First-principles data

Within r2SCAN+D3(BJ), a tellurium atom occupying a silicon lattice site (Te_Si) (site 1 of 2) in monoclinic SiO₂ (silica) in C2/c (sublattice concentration 1/12) is found to have a substitution energy of 7.37 eV.

A gallium atom occupying an iron lattice site (Ga_Fe) in Heusler Co₂FeSi (sublattice concentration 1/8) was studied in BEEF-vdW (remark: doubtful: it includes the strain energy of another functional's geometry), where its substitution energy equals 0.10 eV.

P substituting for Po in Ba2CdPoO6 in Fm-3m (1 in 4) was studied in r2SCAN+rVV10, where its substitution energy equals -2.65 eV.

An aluminum atom occupying a zinc lattice site (Al_Zn) in monoclinic La₂PdZn in P2₁/m (sublattice concentration 1/8) was studied in HSE06, where its substitution energy equals -0.07 eV.

Within HSE06, a nickel atom occupying a gold lattice site (Ni_Au) in tetragonal BaMg₂Au₂ in I4/mmm (sublattice concentration 1/10) is found to have a substitution energy of 1.52 eV.

A bismuth atom occupying a tellurium lattice site (Bi_Te) in monoclinic Ag₂HgGeS₃Te in Cm (sublattice concentration 1/4) was studied in MS1 (remark: doubtful: it includes the strain energy of another functional's geometry), where its substitution energy equals 0.96 eV.

A phosphorus atom occupying a tellurium lattice site (P_Te) in tetragonal Sc₂SbTe in P4/mmm (sublattice concentration 1/8) was studied in PBEsol, where its substitution energy equals -0.87 eV.

An oxygen atom occupying a nitrogen lattice site (O_N) (site 1 of 5) in triclinic Ti₂Nb₄CN₅ in P1 (sublattice concentration 1/15) was studied in SevenNet-l3i5 (machine-learned potential), where its substitution energy equals -1.35 eV.

S substituting for Se (site 2 of 2) in 4Hb-TaSe2 in P63/mmc (1 in 32) was studied in rVV10 (remark: doubtful: the cell isn't fully relaxed), where its substitution energy equals -0.71 eV.

Within SevenNet-l3i5+D3(BJ) (machine-learned potential), S substituting for Cl in Hg3As2Cl2 in P-1 (1 in 10) is found to have a substitution energy of 0.97 eV.

Ti substituting for Ga in chalcopyrite AgGaS2 in I-42d (1 in 8) was studied in PBEsol, where its substitution energy equals -0.74 eV.

Within r²SCAN, a nickel atom occupying a scandium lattice site (Ni_Sc) in B1 scandium monosulfide (sublattice concentration 1/16) (remark: doubtful) is found to have a substitution energy of 1.83 eV.

A carbon atom occupying a gallium lattice site (C_Ga) in hexagonal YGaO₃ in P6₃cm (sublattice concentration 1/6) was studied in SCAN+rVV10 (remark: doubtful: it includes the strain energy of another functional's geometry), where its substitution energy equals 5.85 eV.

Within LDA, a gallium atom occupying an aluminum lattice site (Ga_Al) in monoclinic H₆AlO₄I in C2/c (sublattice concentration 1/4) (remark: doubtful: it includes the strain energy of another functional's geometry) is found to have a substitution energy of 3.35 eV.

An indium atom occupying a silicon lattice site (In_Si) in tetragonal ScPd₅Si in P4/mmm (sublattice concentration 1/4) was studied in SevenNet-l3i5 (machine-learned potential), where its substitution energy equals 1.96 eV.

A silver atom occupying a germanium lattice site (Ag_Ge) in chalcopyrite zinc germanium arsenide (sublattice concentration 1/8) was studied in BEEF-vdW (remark: doubtful: it includes the strain energy of another functional's geometry), where its substitution energy equals 1.79 eV.